Simulation summary

According to PBE, SnVS$_{4}$ (space group Cmmm) (pressurized to 1.5 GPa) has an electronic density of states near the Fermi level (within about 0.2 eV) of 0.363 states/eV per atom, a spin polarisation of the electronic states near the Fermi level of 64.92 % and a highest spin moment of any atom of 1.156 μ_B. According to PBE+D3(BJ), α-PtO$_{2}$ (space group P$\bar{3}$m1) ((0001) plane strained biaxially by +1.2%) has an energy relative to the unstrained structure of 4.265 meV/atom and an average of the two in-plane principal stresses (tension taken as positive) of 4.954 GPa.